First-principles data

Crystal; Symmetry; Functional; Cohesive energy from auxiliary-field quantum Monte Carlo [eV atom⁻¹]; Relative correlation contribution to the cohesive energy [%]; lab value
Mg6SiO8; Fm-3m; AFQMC on cohesion (with the RPA's size correction); 5.47; 30.9; -
anti-Ruddlesden–Popper Ca4Bi2O; -; AFQMC on cohesion (with the RPA's size correction); 3.82; 39; -
BaCd2Cl6; P-31m; AFQMC on cohesion (with the RPA's size correction); 3.24; 25.8; -
AgCuCdSiS4; I-4; AFQMC on cohesion (with the RPA's size correction); 3.68; 44; -
SrCaF4; Cmc21; AFQMC on cohesion (with the RPA's size correction); 5.255; 23; -
Cs3AsS4; I-43m; AFQMC on cohesion (with the RPA's size correction); 3.212; 45; -
Te2O5; P21; AFQMC on cohesion (with the RPA's size correction); 3.603; 69; -
orthorhombic SiSe2; Ibam; AFQMC on cohesion (with the RPA's size correction); 3.84; 45; SiSe2 (phase not stated): cohesive energy 3.61 eV per atom (heats of formation)